With optB88-vdW//rev-vdW-DF2, we obtain for Ru(acac)2 adsorbed on Al-terminated RuAl(100) (acac: acetylacetonate) (remark: the same calculation in rev-vdW-DF2 missed its lab check) a reaction energy to form it from solid ruthenium and gaseous CH4, H2O and H2 of 5.71 eV.

With DLPNO-CCSD(T)/CBS//B3LYP-D4 plus ωB97M-V/SMD solvation, we obtain for the aqueous Si(OH)3-H + OH⁻ reaction (Si-H bond broken) (associative pathway, 3 additional explicit waters, etchant concentration 1 mol/L) (remark: this method missed its lab check) a reactant-complex free energy at 25 °C, referenced to the free reactants of -7.4 kJ/mol, a ΔG_TS1 relative to the sum of the isolated reactants (Si–O bond making, T = 25 °C) of 42.0 kJ/mol, a free-energy difference at 25 °C (first intermediate, an adduct, minus separated reactants) of 10.5 kJ/mol, a ΔG_TS2 relative to the free reactants (Si-H breaking, T = 25 °C) of 49.2 kJ/mol, a Gibbs free energy change at 25 °C from the separated reactants to the second intermediate, with the bond broken and a new group bonded to the central atom of 12.8 kJ/mol and a relative Gibbs energy of the third transition state (hydrogen transfer, 25 °C, separated reactants = 0) of 14.1 kJ/mol.

With DD-PBE0, we obtain for Cl on O's site in amorphous In-Ga oxide (In:Ga = 2:1) (at an O site originally bonded to Ga at 1.87 Å, Ga at 1.89 Å, In at 2.41 Å, In at 2.47 Å) (remark: a learned potential made the glass; not checked against measurements; one site in one model) an energy of reaction of ½Cl2 with the oxygen vacancy of charge 0 to give a filled site of charge +1 (Fermi level at the bottom of the conduction band, negative if energetically favourable) of -1.52 eV and an energy of reaction of ½Cl2 with the oxygen vacancy of charge +2 to give a filled site of charge +1 (Fermi level at the bottom of the conduction band, negative if energetically favourable) of -1.60 eV.

Calculations on the aqueous oxidation of the Si-Si bond of SiH2-SiH2 in the ring SiH2(SiH2)3 (a cluster model of amorphous silicon) by H2O2 (one-step oxidation, [etchant] = 1 M, 3 extra explicit H2O) with ωB97M-V/SMD//B3LYP-D4 (remark: this method missed its lab check; the change with temperature is unreliable) yield an overall free-energy barrier ΔG‡ (80 °C, largest climb from the reactants or any earlier minimum) of 126.0 kJ/mol and a log10 of the Eyring rate constant per bond (s⁻¹) at 80 °C and 1 M etchant of -5.8.